Calculated properties

* ilmenite-type ZnGeO3 in R-3: G0W0 from r2SCAN (with r2SCAN's spin-orbit coupling added) computed excess of the least direct gap over the band gap by G0W0 with spin-orbit coupling 0.22 eV